Crystal  Space group  Case  Functional  Remark  Result
Pd3Se  Cmcm  (100) surface, 7.7 Å film  TM  -  density of states within about 0.2 eV of the Fermi energy 0.597 states/eV per atom
tetragonal ordered Ta0.625Nb0.375  P4/mmm  (110) slab, d_slab = 9.3 Å  HSE06 hybrid DFT  doubtful  density of states within about 0.2 eV of the Fermi energy 0.890 states/eV per atom
monoclinic MoReS3Te  Pm  nanosheet, 2 ML  r2SCAN+D3(BJ)  doubtful: the cells may differ in a second way, such as a distortion that only some of them made, so their differences needn't come from the stated change  density of states within about 0.2 eV of the Fermi energy 0.552 states/eV per atom
Nb5Mn4Ru  P4/mmm  (110) surface, 8.6 Å film  r2SCAN meta-GGA  doubtful: the cells may be in different spin or electronic states, so their differences needn't come from the stated change  density of states within about 0.2 eV of the Fermi energy 0.706 states/eV per atom
monoclinic BaCu4P2  C2/m  -  optB86b-vdW  -  density of states within about 0.2 eV of the Fermi energy 0.368 states/eV per atom
InBiO2  -  (10-10)-cut slab, ~9 Å thick, indexed on the ordered crystal's axes, outermost Bi replaced by Au  HISS+SOC  doubtful  density of states within about 0.2 eV of the Fermi energy 0.175 states/eV per atom
φ-AgIn2  -  (100) slab, d_slab = 13.6 Å  DFT (PBEsol)  -  density of states within about 0.2 eV of the Fermi energy 0.441 states/eV per atom
Zr3As2  -  (001)-cut slab, about 10 Å thick, with titanium in place of the outermost zirconium  DFT (PBEsol)  -  density of states within about 0.2 eV of the Fermi energy 0.814 states/eV per atom; spin polarization near EF -2.46 %; largest on-site spin moment 0.225 Bohr magnetons
tetragonal LaYGa2  P4/mmm  (110) slab, d_slab = 10.2 Å  optPBE-vdW  -  density of states within about 0.2 eV of the Fermi energy 0.783 states/eV per atom
tetragonal SrScSn  P4/nmm  (100) slab, d_slab = 11.9 Å  r2SCAN meta-GGA  -  density of states within about 0.2 eV of the Fermi energy 1.312 states/eV per atom
monoclinic Sc2Te  C2/m  (100) slab, d_slab = 7.5 Å  r2SCAN meta-GGA  -  density of states within about 0.2 eV of the Fermi energy 1.103 states/eV per atom
NbWMo  -  (110)-cut slab, ~8 Å thick ({10-10} of the parent hexagonal lattice)  DFT (PBEsol)  -  density of states within about 0.2 eV of the Fermi energy 0.906 states/eV per atom
orthorhombic V3C  Pmmn  (100) slab, d_slab = 4.1 Å  DFT (PBEsol)  -  density of states within about 0.2 eV of the Fermi energy 1.235 states/eV per atom
trigonal Y3AsS2  P-3m1  -  SOGGA  -  density of states within about 0.2 eV of the Fermi energy 0.378 states/eV per atom
monoclinic Ta2PtPd4  C2/m  (100) slab, d_slab = 8.9 Å  r2SCAN+SOC  -  density of states within about 0.2 eV of the Fermi energy 0.635 states/eV per atom
Zr2TiMoSe8  C2/m  sheet, 1 layer  DFT-LDA  doubtful  density of states within about 0.2 eV of the Fermi energy 0.566 states/eV per atom
MnPdTe4  -  (010)-cut slab, ~8 Å thick ({11-20} of the parent hexagonal lattice)  HSE06 hybrid DFT  doubtful  density of states within about 0.2 eV of the Fermi energy 0.328 states/eV per atom; spin polarization near EF 38.50 %
tetragonal LaCu2InGe  P4/nmm  (100) slab, d_slab = 4.3 Å  DFT (PBEsol)  -  density of states within about 0.2 eV of the Fermi energy 0.906 states/eV per atom
monoclinic TaSnS4  C2/m  nanosheet, 2 ML  HSE06+D3(BJ)  -  density of states within about 0.2 eV of the Fermi energy 0.326 states/eV per atom
cubic Ti2NbIn  Fm-3m  -  OFR2  -  density of states within about 0.2 eV of the Fermi energy 0.890 states/eV per atom; average Fermi velocity 3.539 10⁵ m/s
hexagonal FePt3  P63/mmc  (10-11) slab, d_slab = 9.7 Å  TASK  -  density of states within about 0.2 eV of the Fermi energy 0.725 states/eV per atom; spin polarization near EF -19.86 %; largest on-site spin moment 3.670 Bohr magnetons
Ti2Ni3Si4  P-3m1  (11-20) surface, 7.6 Å film  HSE12s  -  density of states within about 0.2 eV of the Fermi energy 0.369 states/eV per atom
LaPdAuGe2  -  (100)-cut slab, ca. 9 Å thick, in the ordered crystal's own setting  DFT (PBEsol)  -  density of states within about 0.2 eV of the Fermi energy 0.648 states/eV per atom
CaYS2  -  (110) film, about 11 Å thick ({100} on the underlying cubic axes), with Ba for the outermost Ca  DFT (PBEsol)  -  density of states within about 0.2 eV of the Fermi energy 0.564 states/eV per atom